Relaxed structures from a DFT study of Si on Ga's site at the Ga core of the 90° Shockley partial in GaSb (F-43m)

They can include metastable forms and reference structures, such as a clean host or a free molecule. Learned potentials proposed many of the starting structures, and made any amorphous part.

The defect in the dipole's cell (Ga287Sb288Si, charge +1), relaxed in r2SCAN:
576
Lattice="21.2393 -21.3152 0.0118 23.7565 21.3152 -0.032 0 0 17.3492" pbc="T T T"
Sb 22.114 -18.205 0.013
Ga 24.583 -17.299 0.023
Sb 16.971 -14.636 0.011
Sb 24.485 -14.646 0.009
Ga 19.48 -13.747 0.015
Ga 26.954 -13.726 0.002
Sb 11.881 -11.097 0.023
Sb 19.443 -11.086 0.011
Ga 21.952 -10.204 0.008
Sb 29.428 -7.566 -0.007
Sb 21.985 -7.545 0.007
Ga 24.493 -6.658 0.002
Ga 31.919 -6.704 0.015
Ga 9.3 -6.619 0.016
Ga 16.985 -6.646 0
Sb 31.967 -4.054 0.015
Sb 24.611 -3.997 0.002
Sb 9.211 -3.948 0.02
Ga 4.15 -3.101 0.021
Ga 19.658 -3.108 -0.001
Ga 27.121 -3.099 -0.007
Sb 20.007 -0.46 -0.002
Ga 1.238 0.454 0.026
Sb 8.268 3.12 0.009
Sb 22.853 3.103 -0.004
Sb 38.348 3.062 0.006
Sb 15.516 3.229 -0.001
Ga 25.377 4.01 -0.005
Ga 40.843 4.019 -0.009
Ga 17.996 4.056 -0.002
Sb 33.096 6.603 0.024
Sb 18.065 6.687 0.003
Sb 25.498 6.668 -0.003
Ga 28.02 7.547 0.002
Ga 35.626 7.522 -0.004
Ga 20.55 7.565 -0.005
Sb 20.575 10.211 0
Sb 28.062 10.212 -0.001
Ga 15.611 11.045 0.024
Ga 23.061 11.109 -0.009
Ga 30.579 11.096 0.012
Sb 23.025 13.765 -0.011
Sb 30.555 13.768 -0.002
Ga 18.055 14.572 -0.016
Ga 25.516 14.658 -0.012
Sb 25.411 17.316 -0.02
Ga 20.403 18.181 -0.016
Sb 3.792 -0.443 0.09
Ga 8.608 0.453 0.086
Ga 33.071 3.909 0.069
Sb 15.584 13.681 0.066
Ga 34.467 -3.264 0.189
Ga 14.956 0.669 0.331
Sb 34.986 -0.684 0.697
Ga 12.663 0.67 1.314
Sb 37.625 -0.658 1.919
Sb 13.228 -3.859 2
Sb 11.878 3.154 2.018
Sb 30.628 -11.098 2.143
Ga 13.173 -6.549 2.092
Ga 15.86 -3.046 2.139
Sb 31.102 -0.5 2.121
Sb 23.726 -0.446 2.149
Ga 26.277 0.459 2.092
Ga 42.519 0.473 2.136
Ga 7.018 4.063 2.141
Ga 14.288 4.149 2.131
Ga 9.416 7.592 2.097
Sb 21.656 17.289 2.15
Ga 24.124 18.196 2.148
Sb 18.386 -18.192 2.179
Ga 20.874 -17.291 2.185
Sb 20.751 -14.639 2.178
Sb 28.189 -14.618 2.157
Ga 15.655 -13.794 2.181
Ga 23.242 -13.751 2.177
Sb 15.65 -11.106 2.172
Sb 23.201 -11.098 2.171
Ga 33.128 -10.287 2.158
Ga 10.62 -10.16 2.193
Ga 18.175 -10.207 2.181
Ga 25.692 -10.207 2.17
Sb 33.116 -7.662 2.164
Sb 25.717 -7.555 2.168
Sb 10.633 -7.46 2.18
Sb 18.212 -7.534 2.187
Ga 20.741 -6.657 2.178
Ga 28.21 -6.675 2.16
Sb 5.454 -3.97 2.198
Sb 20.866 -3.995 2.183
Sb 28.303 -4.019 2.162
Ga 38.006 -3.273 2.168
Ga 30.797 -3.158 2.186
Ga 23.394 -3.096 2.167
Ga 7.959 -3.024 2.236
Sb 16.412 -0.432 2.239
Ga 18.904 0.448 2.199
Sb 4.587 3.104 2.174
Sb 19.147 3.102 2.169
Sb 26.634 3.105 2.151
Ga 36.932 3.859 2.168
Ga 21.644 4.001 2.167
Ga 29.204 3.966 2.16
Sb 29.293 6.642 2.162
Sb 36.882 6.569 2.158
Sb 21.762 6.656 2.165
Sb 14.354 6.757 2.167
Ga 31.838 7.504 2.205
Ga 16.849 7.561 2.173
Ga 24.26 7.562 2.165
Sb 16.856 10.193 2.187
Sb 24.303 10.221 2.164
Sb 31.867 10.201 2.179
Ga 19.332 11.087 2.169
Ga 26.807 11.115 2.165
Sb 19.292 13.733 2.168
Sb 26.786 13.778 2.161
Ga 21.766 14.636 2.16
Ga 29.293 14.68 2.169
Sb 23.787 20.855 2.154
Ga 35.59 -6.817 2.276
Ga 5.08 0.464 2.253
Sb 34.285 3.009 2.292
Sb 35.562 -4.187 2.377
Sb 7.666 -0.36 2.414
Ga 33.547 0.443 2.612
Sb 12.661 -0.379 3.851
Ga 12.077 -2.972 4.222
Sb 41.235 -0.463 4.244
Ga 29.869 0.446 4.241
Ga 38.657 0.451 4.201
Ga 10.671 4.109 4.218
Sb 10.658 6.736 4.247
Sb 16.969 -14.65 4.343
Sb 24.479 -14.652 4.345
Ga 19.48 -13.759 4.344
Ga 26.956 -13.763 4.34
Sb 19.447 -11.099 4.342
Sb 26.908 -11.12 4.337
Ga 29.389 -10.252 4.318
Ga 14.392 -10.157 4.329
Ga 21.955 -10.214 4.34
Sb 21.989 -7.556 4.339
Sb 29.382 -7.621 4.328
Sb 14.41 -7.463 4.301
Ga 31.882 -6.851 4.332
Ga 24.493 -6.662 4.337
Sb 31.882 -4.235 4.33
Sb 24.61 -4.005 4.331
Ga 19.621 -3.085 4.347
Ga 27.113 -3.11 4.327
Sb 27.38 -0.455 4.303
Ga 1.251 0.462 4.33
Sb 15.437 3.1 4.272
Sb 22.866 3.104 4.331
Sb 38.318 3.095 4.32
Sb 8.205 3.226 4.33
Ga 17.924 3.985 4.331
Ga 25.392 4.006 4.323
Ga 40.84 4.005 4.308
Sb 18.037 6.638 4.339
Sb 25.513 6.67 4.326
Ga 20.525 7.532 4.332
Ga 35.625 7.51 4.336
Ga 13.131 7.602 4.333
Ga 28.036 7.561 4.326
Sb 13.121 10.223 4.339
Sb 20.561 10.184 4.332
Sb 28.086 10.235 4.327
Ga 23.046 11.092 4.333
Ga 30.609 11.143 4.337
Sb 23.011 13.749 4.33
Sb 30.619 13.833 4.329
Ga 18.057 14.596 4.347
Ga 25.501 14.641 4.327
Sb 25.386 17.297 4.319
Ga 20.414 18.2 4.314
Sb 22.124 -18.202 4.352
Ga 24.596 -17.299 4.355
Sb 11.879 -11.103 4.355
Ga 16.957 -6.607 4.352
Ga 9.385 -6.498 4.359
Sb 39.221 -4.072 4.362
Sb 17.047 -3.935 4.36
Sb 9.412 -3.786 4.363
Ga 4.113 -3.118 4.354
Sb 3.76 -0.458 4.356
Sb 19.988 -0.439 4.42
Ga 15.147 0.431 4.381
Ga 22.538 0.453 4.357
Sb 30.431 3.062 4.357
Sb 33.089 6.594 4.406
Ga 15.623 11.032 4.365
Sb 15.606 13.658 4.406
Ga 34.291 -3.291 4.542
Ga 33.053 3.897 4.467
Ga 8.784 0.66 4.701
Sb 33.799 -0.697 5.067
Ga 11.073 0.653 5.681
Sb 31.148 -0.673 6.261
Sb 37.666 -0.506 6.432
Ga 42.495 0.457 6.422
Sb 11.822 3.139 6.363
Ga 9.429 7.577 6.434
Sb 18.358 -18.204 6.514
Ga 20.853 -17.305 6.517
Sb 20.738 -14.65 6.518
Sb 28.19 -14.612 6.522
Ga 23.233 -13.764 6.515
Ga 15.702 -13.741 6.51
Sb 15.673 -11.07 6.493
Sb 23.189 -11.11 6.513
Sb 30.633 -11.103 6.483
Ga 33.12 -10.251 6.518
Ga 10.62 -10.166 6.524
Ga 18.195 -10.195 6.508
Ga 25.681 -10.226 6.507
Sb 25.699 -7.576 6.508
Sb 33.111 -7.626 6.528
Sb 10.632 -7.467 6.525
Sb 18.23 -7.533 6.502
Ga 20.754 -6.656 6.505
Ga 28.191 -6.713 6.5
Ga 13.168 -6.553 6.491
Sb 28.253 -4.07 6.503
Sb 5.43 -4.004 6.511
Sb 20.878 -3.999 6.5
Sb 13.218 -3.861 6.476
Ga 30.743 -3.274 6.479
Ga 37.964 -3.17 6.509
Ga 23.406 -3.102 6.501
Ga 7.922 -3.05 6.511
Sb 23.747 -0.454 6.515
Ga 26.256 0.477 6.493
Sb 4.592 3.117 6.511
Sb 19.125 3.091 6.504
Sb 26.614 3.12 6.503
Ga 14.308 4.007 6.457
Ga 21.636 3.988 6.496
Ga 29.164 4.005 6.496
Ga 37.038 3.989 6.526
Ga 7.035 4.072 6.519
Sb 21.756 6.648 6.5
Sb 14.332 6.655 6.48
Sb 29.278 6.669 6.505
Sb 36.949 6.658 6.501
Ga 16.819 7.526 6.508
Ga 24.259 7.546 6.496
Ga 31.815 7.544 6.542
Sb 16.845 10.167 6.531
Sb 24.3 10.206 6.498
Sb 31.858 10.226 6.516
Ga 19.328 11.058 6.502
Ga 26.805 11.095 6.497
Sb 19.301 13.703 6.5
Sb 26.775 13.758 6.493
Ga 21.764 14.643 6.496
Ga 29.279 14.651 6.492
Sb 21.659 17.301 6.489
Ga 24.13 18.207 6.489
Sb 23.807 20.869 6.467
Ga 35.598 -6.804 6.579
Sb 35.569 -4.174 6.648
Ga 15.812 -3.006 6.552
Sb 7.335 -0.435 6.643
Ga 4.858 0.458 6.561
Ga 18.673 0.452 6.577
Sb 34.518 3.061 6.636
Sb 16.069 -0.347 6.728
Ga 35.238 0.488 6.944
Sb 11.085 -0.417 8.189
Ga 30.135 0.449 8.543
Ga 10.694 4.1 8.546
Sb 14.445 -7.516 8.637
Ga 11.719 -3.011 8.55
Sb 27.549 -0.458 8.594
Sb 41.384 -0.468 8.625
Ga 38.901 0.436 8.552
Sb 30.47 3.091 8.635
Sb 10.652 6.722 8.601
Ga 13.138 7.56 8.643
Sb 22.113 -18.205 8.689
Ga 24.584 -17.301 8.678
Sb 16.971 -14.636 8.684
Sb 24.485 -14.648 8.684
Ga 19.48 -13.747 8.687
Ga 26.957 -13.733 8.684
Sb 11.881 -11.096 8.694
Sb 19.443 -11.085 8.684
Sb 26.924 -11.089 8.68
Ga 14.405 -10.194 8.667
Ga 21.952 -10.203 8.68
Ga 29.413 -10.212 8.652
Sb 29.428 -7.567 8.669
Sb 21.984 -7.544 8.681
Ga 24.493 -6.658 8.677
Ga 31.92 -6.705 8.69
Ga 9.302 -6.618 8.697
Ga 16.984 -6.646 8.674
Sb 31.967 -4.055 8.69
Sb 39.209 -4.103 8.654
Sb 17.105 -3.985 8.666
Sb 24.61 -3.997 8.676
Sb 9.216 -3.948 8.698
Ga 4.151 -3.101 8.693
Ga 19.656 -3.107 8.674
Ga 27.121 -3.099 8.668
Sb 20 -0.459 8.677
Ga 1.23 0.454 8.716
Ga 22.516 0.456 8.659
Sb 8.279 3.116 8.653
Sb 22.851 3.103 8.671
Sb 38.348 3.062 8.68
Sb 15.52 3.235 8.668
Ga 33.071 3.909 8.743
Ga 25.376 4.01 8.67
Ga 40.842 4.02 8.664
Ga 17.999 4.057 8.673
Sb 33.095 6.604 8.698
Sb 18.067 6.688 8.677
Sb 25.498 6.667 8.672
Ga 28.02 7.547 8.677
Ga 35.626 7.523 8.668
Ga 20.552 7.565 8.67
Sb 13.128 10.185 8.655
Sb 20.576 10.211 8.676
Sb 28.062 10.212 8.673
Ga 15.612 11.047 8.698
Ga 23.062 11.109 8.667
Ga 30.579 11.097 8.688
Sb 15.585 13.682 8.741
Sb 23.025 13.765 8.665
Sb 30.556 13.769 8.671
Ga 18.056 14.573 8.659
Ga 25.516 14.658 8.663
Sb 25.412 17.316 8.658
Ga 20.403 18.182 8.658
Sb 3.781 -0.445 8.779
Ga 8.637 0.452 8.764
Ga 34.467 -3.264 8.863
Ga 14.961 0.676 9.006
Sb 34.986 -0.684 9.37
Ga 12.669 0.667 9.989
Sb 37.624 -0.659 10.592
Sb 13.235 -3.866 10.672
Sb 11.887 3.154 10.678
Sb 28.196 -14.644 10.841
Ga 23.238 -13.749 10.846
Sb 15.65 -11.106 10.845
Sb 23.2 -11.096 10.845
Sb 30.626 -11.102 10.817
Ga 33.127 -10.291 10.832
Ga 25.691 -10.206 10.846
Sb 33.114 -7.665 10.839
Sb 25.716 -7.554 10.844
Ga 28.21 -6.675 10.835
Ga 13.178 -6.555 10.77
Sb 28.303 -4.019 10.836
Ga 38.004 -3.274 10.842
Ga 23.393 -3.095 10.841
Ga 15.863 -3.048 10.815
Sb 31.102 -0.5 10.795
Sb 23.725 -0.446 10.824
Ga 26.277 0.459 10.766
Ga 42.506 0.473 10.813
Sb 4.575 3.113 10.848
Sb 19.146 3.101 10.845
Sb 26.634 3.105 10.826
Ga 36.931 3.859 10.842
Ga 7.02 4.025 10.786
Ga 21.644 4.001 10.843
Ga 29.205 3.966 10.834
Ga 14.296 4.153 10.8
Sb 29.293 6.641 10.837
Sb 36.882 6.569 10.831
Sb 21.763 6.657 10.84
Sb 14.354 6.76 10.839
Ga 9.416 7.588 10.763
Ga 16.85 7.562 10.847
Ga 24.261 7.564 10.84
Sb 24.305 10.224 10.839
Ga 19.332 11.087 10.844
Ga 26.811 11.119 10.839
Sb 19.291 13.732 10.844
Sb 26.792 13.785 10.835
Ga 21.764 14.635 10.835
Ga 29.301 14.688 10.842
Sb 21.653 17.287 10.825
Ga 24.12 18.195 10.823
Sb 23.768 20.852 10.832
Sb 18.383 -18.191 10.853
Ga 20.871 -17.288 10.856
Sb 20.748 -14.637 10.852
Ga 15.655 -13.795 10.854
Ga 10.623 -10.168 10.868
Ga 18.174 -10.207 10.855
Sb 10.638 -7.469 10.854
Sb 18.212 -7.534 10.86
Ga 20.741 -6.658 10.852
Sb 5.463 -3.955 10.874
Sb 20.866 -3.995 10.856
Ga 30.797 -3.158 10.861
Ga 7.985 -3.039 10.935
Sb 16.398 -0.432 10.924
Ga 18.895 0.447 10.882
Ga 5.051 0.482 10.947
Ga 31.838 7.503 10.88
Sb 16.856 10.193 10.862
Sb 31.867 10.199 10.853
Ga 35.589 -6.819 10.95
Sb 34.285 3.008 10.966
Sb 35.561 -4.188 11.051
Sb 7.676 -0.345 11.122
Ga 33.548 0.442 11.286
Sb 12.635 -0.382 12.522
Ga 12.095 -2.984 12.898
Sb 41.225 -0.465 12.92
Ga 29.87 0.446 12.915
Ga 38.65 0.451 12.876
Sb 15.435 3.101 12.944
Ga 10.702 4.105 12.877
Sb 10.647 6.732 12.919
Sb 22.119 -18.198 13.025
Ga 24.587 -17.285 13.027
Sb 16.967 -14.65 13.018
Sb 24.474 -14.642 13.019
Ga 19.478 -13.758 13.019
Ga 26.956 -13.769 13.012
Sb 11.882 -11.108 13.03
Sb 19.446 -11.098 13.016
Sb 26.909 -11.124 13.01
Ga 29.389 -10.253 12.992
Ga 14.394 -10.162 13.005
Ga 21.954 -10.214 13.014
Sb 21.989 -7.556 13.013
Sb 29.382 -7.622 13.003
Sb 14.413 -7.467 12.978
Ga 31.882 -6.852 13.007
Ga 24.492 -6.66 13.01
Ga 16.96 -6.61 13.027
Ga 9.391 -6.524 13.035
Sb 31.881 -4.236 13.004
Sb 39.217 -4.075 13.037
Sb 24.609 -4.004 13.005
Sb 17.05 -3.938 13.036
Sb 9.438 -3.809 13.04
Ga 4.112 -3.12 13.028
Ga 19.624 -3.086 13.022
Ga 27.113 -3.109 13.001
Sb 3.735 -0.463 13.029
Sb 27.382 -0.455 12.976
Ga 1.229 0.466 13.002
Ga 22.54 0.454 13.032
Sb 22.867 3.104 13.007
Sb 30.432 3.062 13.031
Sb 38.316 3.095 12.995
Sb 8.218 3.22 13.023
Ga 17.925 3.985 13.008
Ga 25.393 4.007 12.997
Ga 40.838 4.006 12.982
Sb 18.035 6.637 13.014
Sb 25.514 6.671 13.001
Ga 20.525 7.532 13.007
Ga 35.627 7.506 13.011
Ga 13.127 7.591 13.008
Ga 28.037 7.562 13.001
Sb 13.116 10.214 13.014
Sb 20.561 10.183 13.007
Sb 28.087 10.236 13.002
Ga 15.618 11.026 13.039
Ga 23.046 11.092 13.008
Ga 30.61 11.141 13.012
Sb 23.012 13.748 13.004
Sb 30.62 13.832 13.004
Ga 18.053 14.592 13.022
Ga 25.502 14.641 13.001
Sb 25.384 17.296 12.994
Ga 20.409 18.198 12.989
Sb 19.989 -0.441 13.096
Ga 15.127 0.437 13.066
Ga 33.054 3.895 13.141
Sb 33.09 6.592 13.081
Sb 15.603 13.653 13.081
Ga 34.29 -3.291 13.217
Si 8.741 0.689 13.361
Sb 33.8 -0.698 13.742
Ga 11.059 0.653 14.351
Sb 31.149 -0.673 14.935
Sb 11.802 3.14 15.041
Sb 37.665 -0.507 15.109
Ga 42.487 0.457 15.095
Ga 14.308 3.991 15.133
Ga 9.429 7.574 15.113
Sb 23.796 20.868 15.14
Sb 18.356 -18.204 15.188
Ga 20.851 -17.303 15.194
Sb 20.735 -14.648 15.193
Sb 28.192 -14.621 15.19
Ga 23.229 -13.761 15.193
Ga 15.702 -13.743 15.186
Sb 15.674 -11.072 15.17
Sb 23.188 -11.107 15.188
Sb 30.631 -11.106 15.157
Ga 33.119 -10.255 15.194
Ga 10.623 -10.174 15.199
Ga 18.196 -10.196 15.183
Ga 25.679 -10.223 15.177
Sb 25.698 -7.574 15.18
Sb 33.109 -7.629 15.203
Sb 10.637 -7.477 15.203
Sb 18.231 -7.535 15.178
Ga 20.755 -6.657 15.18
Ga 28.191 -6.713 15.174
Ga 13.172 -6.559 15.167
Sb 28.253 -4.07 15.177
Sb 5.436 -3.99 15.185
Sb 20.88 -4.001 15.175
Sb 13.224 -3.866 15.155
Ga 30.743 -3.274 15.153
Ga 37.963 -3.172 15.184
Ga 7.943 -3.057 15.161
Ga 23.407 -3.102 15.176
Ga 15.818 -3.007 15.227
Sb 23.751 -0.454 15.188
Ga 4.838 0.482 15.21
Ga 26.259 0.477 15.167
Sb 4.575 3.132 15.186
Sb 19.125 3.091 15.18
Sb 26.615 3.12 15.177
Ga 21.637 3.988 15.171
Ga 29.165 4.004 15.17
Ga 37.037 3.988 15.202
Ga 7.025 4.058 15.232
Sb 14.323 6.643 15.157
Sb 21.758 6.649 15.175
Sb 29.278 6.669 15.179
Sb 36.949 6.657 15.178
Ga 16.813 7.518 15.182
Ga 24.261 7.549 15.171
Ga 31.815 7.543 15.216
Sb 16.84 10.16 15.205
Sb 24.303 10.21 15.173
Sb 31.859 10.224 15.19
Ga 19.324 11.054 15.176
Ga 26.809 11.1 15.172
Sb 19.299 13.7 15.174
Sb 26.781 13.765 15.167
Ga 21.762 14.64 15.17
Ga 29.288 14.658 15.168
Sb 21.656 17.299 15.162
Ga 24.126 18.206 15.162
Ga 35.596 -6.806 15.254
Sb 35.567 -4.175 15.323
Sb 7.343 -0.404 15.257
Ga 18.674 0.451 15.252
Sb 34.518 3.06 15.311
Sb 16.067 -0.348 15.403
Ga 35.237 0.488 15.621
Sb 11.055 -0.418 16.857
Ga 11.714 -3.015 17.22
Ga 30.135 0.449 17.218
Ga 38.902 0.436 17.228
Ga 10.685 4.099 17.237
Sb 26.923 -11.083 17.346
Ga 14.405 -10.195 17.343
Ga 29.413 -10.211 17.327
Sb 14.446 -7.516 17.315
Sb 39.209 -4.103 17.329
Sb 17.107 -3.985 17.343
Sb 27.549 -0.458 17.269
Sb 41.385 -0.469 17.302
Ga 22.522 0.456 17.331
Sb 30.47 3.091 17.31
Sb 10.65 6.721 17.281
Ga 13.136 7.557 17.322
Sb 13.127 10.183 17.33
